With G0W0 from r²SCAN, we obtain for monoclinic BPSe2S2 in C2 a minimum direct G0W0 band gap (r2SCAN starting point) of 3.25 eV and a G₀W₀/r²SCAN gap difference E_g(direct) − E_g(fundamental) of 0.15 eV.